Calculated properties

Calculations on NaHCl2 (Pnnm) with TASK (remark: doubtful) yield a mean electron effective mass of 1.97 m_e.